First-principles data

PBE gives the (010) surface plane of FeB-type YNi (4.1 Å thick film) (remark: doubtful: it includes the strain energy of another functional's geometry) a specific surface energy of 1.23 J m-2.
PBE gives monoclinic Cs2H4AsPO8 in Pm a volume per atom of 16.1 Å³ per atom.
WC gives tetragonal NbTiO4 in P4/mmm (remark: doubtful) an average DOS within approximately ±0.4 eV of the Fermi level of 0.573 states/eV per atom and a spin polarization near the Fermi level of 76.58 %.
PBE gives the (110) surface plane of indium arsenide (8.8 Å thick film) an E_vac − E_VBM of 4.91 eV. As measured, it has an ionisation energy of 5.37 eV (single crystal, (110) face, 1x1 surface).
LDA gives tetragonal KNaGa3 in I4/mmm a formation enthalpy of -0.14 eV/atom.
PBEsol predicts that the (010) surface plane of orthorhombic niobium pentoxide in Pmmn (19.3 Å thick film) has a computed bandgap energy of 1.08 eV. In experiments on bulk Nb2O5 (amorphous), the band gap is 3.4 eV.
HSE06@PBE predicts that the (0001) surface plane of beta-silicon nitride (5.8 Å thick film) has an E_vac − E_VBM of 7.07 eV.
PET-OMAD-S (machine-learned potential) predicts that tetragonal Ti2HfCN2 in I4/mmm has an incompressibility of 256 GPa.
HSE06@PBE predicts that a (110) surface slab of gallium nitride (t ≈ 8 Å, outermost Ga atoms replaced with Al) has an E_vac − E_VBM of 6.25 eV.
PBEsol predicts that orthorhombic PdPt2Ni in Pmmm (remark: doubtful: it includes the strain energy of another functional's geometry) has a formation enthalpy of -0.01 eV/atom.
r²SCAN+D3(BJ)-ATM predicts that trigonal Cd3S2Se in P3m1 has a computed largest gap near EF of 1.200 eV and a computed ε(lowest unoccupied) − ε(highest occupied) of 1.200 eV.
PBE predicts that the (010) surface plane of double perovskite strontium zinc tungstate in P21/c (11.4 Å thick film) has an EA of 3.55 eV.
PBEsol predicts that a substitutional Sn impurity at the Sc site (next to 1 Sb, 1 Sc and 7 Te) in monoclinic ordered ScSbSe0.5Te2.5 in Cm (site fraction 1/6) has a unit-cell edge length a of 14.53 angstrom, a length of lattice vector b of 3.999 angstrom, a unit-cell edge length c of 9.643 angstrom, an average nearest-neighbor distance at the 9-coordinate dopant site of 3.285 angstrom and a relative change in volume per atom of 3.657 %.
r2SCAN predicts that the (11-20) surface plane of trigonal YAlInN3 in P3m1 (4.8 Å thick film) has an E_vac − E_VBM of 3.81 eV.
PBEsol predicts that hexagonal TaMo3S8 in P-6m2 has an average DOS within approximately ±0.4 eV of the Fermi level of 0.172 states/eV per atom.
PBE predicts that CdSnSb2 in R3m has a frequency of the lowest Γ-point optical mode (negative values denote imaginary frequencies) of 31.47 1/cm.